First-principles data

Pb7HgTe8 (Pmmm, no. 47)
functional: r²SCAN
volume: 34.1 Å³ per atom

SrScAg2 (P4/mmm, no. 123)
functional: MS-B86bl
volume: 24.8 Å³ per atom

Cd5SSeTe3 (R3m, no. 160)
functional: HSE06
calculated band gap: 1.00 eV

Lu2MoO6 (I-42m, no. 121)
functional: r²SCAN
calculated smallest direct gap: 3.920 eV